DFT results

1. AsBaISr [R3m, rhombohedral]: a fit to the RPA's screening (on r2SCAN's bands) range-separation parameter of the model dielectric function 1.13 Å⁻¹
2. ordered Ga2Se0.5S2.5 [Pmm2, orthorhombic]: a fit to the RPA's screening (on r2SCAN's bands) range-separation parameter of the model dielectric function 1.25 Å⁻¹
3. Y3O3BrCl2 [Cmme]: a fit to the RPA's screening (on r2SCAN's bands) range-separation parameter of the model dielectric function 1.36 Å⁻¹
4. HKSe [P21/m, monoclinic]: a fit to the RPA's screening (on r2SCAN's bands) range-separation parameter of the model dielectric function 1.17 Å⁻¹
5. Rb2SnSb2 [Ibam]: a fit to the RPA's screening (on r2SCAN's bands) range-separation parameter of the model dielectric function 1.04 Å⁻¹
6. B2BaSe6 [Cmce, orthorhombic]: a fit to the RPA's screening (on r2SCAN's bands) range-separation parameter of the model dielectric function 1.20 Å⁻¹
7. Na2CN2 [C2/m]: a fit to the RPA's screening (on r2SCAN's bands) range-separation parameter of the model dielectric function 1.32 Å⁻¹
8. Ca3PBr3 [Pm-3m]: a fit to the RPA's screening (on r2SCAN's bands) range-separation parameter of the model dielectric function 1.19 Å⁻¹
9. Cs2H4Sr [I4/mmm, tetragonal]: a fit to the RPA's screening (on r2SCAN's bands) range-separation parameter of the model dielectric function 1.13 Å⁻¹
10. HgS4SiSr [I-4, tetragonal]: a fit to the RPA's screening (on r2SCAN's bands) range-separation parameter of the model dielectric function 1.25 Å⁻¹
11. Ni2In-type Rb2S [P63/mmc]: a fit to the RPA's screening (on r2SCAN's bands) range-separation parameter of the model dielectric function 1.21 Å⁻¹
12. BCNa [R3m, rhombohedral]: a fit to the RPA's screening (on r2SCAN's bands) range-separation parameter of the model dielectric function 1.29 Å⁻¹
13. Ba2PbCl6 [P-62m]: a fit to the RPA's screening (on r2SCAN's bands) range-separation parameter of the model dielectric function 1.28 Å⁻¹
14. CsCl-type CsI [Pm-3m]: a fit to the RPA's screening (on r2SCAN's bands) range-separation parameter of the model dielectric function 1.17 Å⁻¹
15. Cl3NSr3 [Pm-3m, cubic]: a fit to the RPA's screening (on r2SCAN's bands) range-separation parameter of the model dielectric function 1.22 Å⁻¹
16. Rb2NaLuBr6 [I4/m]: a fit to the RPA's screening (on r2SCAN's bands) range-separation parameter of the model dielectric function 1.20 Å⁻¹
17. I6RaSr2 [P31m, trigonal]: a fit to the RPA's screening (on r2SCAN's bands) range-separation parameter of the model dielectric function 1.18 Å⁻¹
18. BeH5K3 [P63mc, hexagonal]: a fit to the RPA's screening (on r2SCAN's bands) range-separation parameter of the model dielectric function 1.21 Å⁻¹
19. AlBr6Sb [Cm, monoclinic]: a fit to the RPA's screening (on r2SCAN's bands) range-separation parameter of the model dielectric function 1.14 Å⁻¹
20. Ga3PSe3 [Pc, monoclinic]: a fit to the RPA's screening (on r2SCAN's bands) range-separation parameter of the model dielectric function 1.21 Å⁻¹
21. Cl4O3SSe [R-3, rhombohedral]: a fit to the RPA's screening (on r2SCAN's bands) range-separation parameter of the model dielectric function 1.23 Å⁻¹
22. BCa3N3 [P4/mmm, tetragonal]: a fit to the RPA's screening (on r2SCAN's bands) range-separation parameter of the model dielectric function 1.35 Å⁻¹
23. AsBaLi [P-6m2, hexagonal]: a fit to the RPA's screening (on r2SCAN's bands) range-separation parameter of the model dielectric function 1.15 Å⁻¹
24. GaSe [P-6m2, hexagonal]: a fit to the RPA's screening (on r2SCAN's bands) range-separation parameter of the model dielectric function 1.20 Å⁻¹